formula & symmetry & case & functional & remark & formation energy from the elements [eV per atom] \\
\hline
Nb$_6$IrAu & Pm$\bar{3}$ & 1 + 1 superlattice & SCAN & doubtful: it includes the strain energy of another functional's geometry & -0.41 \\